When Ag2ScCl5 (space group Cmcm, no. 63) is calculated with r2SCAN+rVV10, the hole mass (along c) is 1.7 m_e, the hole mass (along a) is 3.3 m_e and the hole mass (along b) is 29 m_e.
When Li3Ba2NbN4 (space group C2/c, no. 15) is calculated with r2SCAN, the hole mass (at 5° from [101]) is 1.4 m_e, the hole mass (along b) is 5.2 m_e and the hole mass (at 3° from [10−1]) is 6.5 m_e.
We ran r2SCAN on Cs2Ce2O5 (space group C2/m, no. 12) and found that its hole mass (at 8° from a) is 2.0 m_e, its hole mass (along b) is 6.1 m_e and its hole mass (at 8° from the normal to the ab plane) is 7.5 m_e.
When C17H18N2O (space group P-1, no. 2) is calculated with r2SCAN+rVV10, the hole mass (at 15° from [110]) is 2.1 m_e, the hole mass (at 21° from [1−10]) is 5.2 m_e and the hole mass (at 20° from [01−1]) is 13 m_e.
When CsV2O5 (space group P2_1/c, no. 14) is calculated with r2SCAN+U, the hole mass (along b) is 11 m_e and the hole mass (along c) is 16 m_e.
We ran r2SCAN+rVV10 on RuBrCl3 (space group C2/m, no. 12) and found that its hole mass (along b) is 0.75 m_e, its hole mass (at 3° from c) is 8.1 m_e and its hole mass (at 3° from the normal to the bc plane) is 19 m_e.
We ran r2SCAN+U on BiCrUO6 (space group P-31c) and found that its hole mass (in the ab plane) is 25 m_e and its hole mass (along c) is 8.6 m_e.
When orthorhombic SrSnO3 (space group Pnma, no. 62) is calculated with r2SCAN, the hole mass (along c) is 1.9 m_e, the hole mass (along b) is 2.0 m_e and the hole mass (along a) is 2.4 m_e.
When C6H12N2O2S (space group P-1, no. 2) is calculated with r2SCAN+rVV10, the hole mass (at 10° from c) is 5.7 m_e, the hole mass (at 24° from [110]) is 14 m_e and the hole mass (at 19° from the normal to the bc plane) is 25 m_e.
We ran r2SCAN+rVV10 on Al(SeH)Se (space group Pma2, no. 28) and found that its hole mass (along c) is 0.73 m_e, its hole mass (along b) is 0.91 m_e and its hole mass (along a) is 1.8 m_e.
We ran r2SCAN on Ba7H12F2 (space group P-6, no. 174) and found that its hole mass (in the ab plane) is 7.8 m_e and its hole mass (along c) is 1.7 m_e.
We ran r2SCAN+rVV10 on C14H12FNO2 (space group Pc, no. 7) and found that its hole mass (along c) is 5.6 m_e and its hole mass (along b) is 26 m_e.
When NaTlSiF6 (space group P312, no. 149) is calculated with r2SCAN, the hole mass (in the ab plane) is 2.3 m_e and the hole mass (along c) is 1.1 m_e.
We ran r2SCAN on Al2O3 (space group C2/c, no. 15) and found that its hole mass (at 8° from the normal to the bc plane) is 7.8 m_e, its hole mass (at 8° from c) is 9.7 m_e and its hole mass (along b) is 11 m_e.
We ran r2SCAN+rVV10 on Ba2SiS4 (space group Pnma, no. 62) and found that its hole mass (along c) is 1.2 m_e, its hole mass (along b) is 1.3 m_e and its hole mass (along a) is 1.8 m_e.
When Ba11Ta6S26 (space group P1) is calculated with r2SCAN+rVV10, the hole mass (at 26° from a) is 0.76 m_e and the hole mass (at 3° from [110]) is 1.1 m_e.
When RbKLi2Te2 (space group P4mm) is calculated with r2SCAN+rVV10, the hole mass (in the ab plane) is 0.75 m_e and the hole mass (along c) is 41 m_e.
When LaYSe3 (space group Pmmn, no. 59) is calculated with r2SCAN+rVV10, the hole mass (along b) is 0.20 m_e, the hole mass (along a) is 3.4 m_e and the hole mass (along c) is 5.9 m_e.
When Y2GeRuO8 (space group C2) is calculated with r2SCAN, the hole mass (at 7° from the normal to the ab plane) is 2.5 m_e, the hole mass (along b) is 12 m_e and the hole mass (at 7° from a) is 14 m_e.
We ran r2SCAN on Tl2AgZnF6 (space group I4/mmm, no. 139) and found that its hole mass (in the ab plane) is 1.7 m_e and its hole mass (along c) is 0.90 m_e.
When C5H8N2S (space group Cmcm, no. 63) is calculated with r2SCAN+rVV10, the hole mass (along c) is 1.6 m_e, the hole mass (along a) is 1.6 m_e and the hole mass (along b) is 4.4 m_e.
We ran r2SCAN+rVV10 on GaSe2 (space group P-1, no. 2) and found that its hole mass (at 10° from b) is 0.89 m_e, its hole mass (at 11° from a) is 1.5 m_e and its hole mass (at 4° from the normal to the ab plane) is 20 m_e.
We ran r2SCAN+U on CoFe3Sb2(PO4)6 (space group R3, no. 146) and found that its hole mass (in the ab plane) is 5.3 m_e and its hole mass (along c) is 5.9 m_e.
When NaClO4·2H2O (space group P-1, no. 2) is calculated with r2SCAN+rVV10, the hole mass (at 24° from [1−10]) is 11 m_e, the hole mass (at 10° from [11−1]) is 25 m_e and the hole mass (at 18° from [1−11]) is 44 m_e.
When Na2TeF6 (space group P-31m, no. 162) is calculated with r2SCAN, the hole mass (in the ab plane) is 4.3 m_e and the hole mass (along c) is 2.9 m_e.
When BiTeO4 (space group C2, no. 5) is calculated with r2SCAN, the hole mass (along a) is 0.73 m_e, the hole mass (along b) is 2.2 m_e and the hole mass (normal to the ab plane) is 3.9 m_e.
We ran r2SCAN on La8O8Te3Se (space group P4/mmm, no. 123) and found that its hole mass (in the ab plane) is 0.43 m_e.
When NaBa2Ni3O6 (space group C2/m, no. 12) is calculated with r2SCAN+U, the hole mass (at 3° from the normal to the bc plane) is 6.8 m_e and the hole mass (at 3° from c) is 11 m_e.
We ran r2SCAN+rVV10 on ordered Hg0.5Cd0.5Se (space group Cm, no. 8) and found that its hole mass (along b) is 0.80 m_e, its hole mass (at 5° from c) is 0.93 m_e and its hole mass (at 5° from the normal to the bc plane) is 1.3 m_e.
When NaCd2AlSe4 (space group I-42m) is calculated with r2SCAN+rVV10, the hole mass (in the ab plane) is 1.1 m_e and the hole mass (along c) is 0.62 m_e.
When PbNiCr2O8 (space group P-3m1, no. 164) is calculated with r2SCAN+U, the hole mass (in the ab plane) is 3.6 m_e and the hole mass (along c) is 28 m_e.
We ran r2SCAN on Mg3B7O13S (space group I-4c2, no. 120) and found that its hole mass (in the ab plane) is 14 m_e and its hole mass (along c) is 4.1 m_e.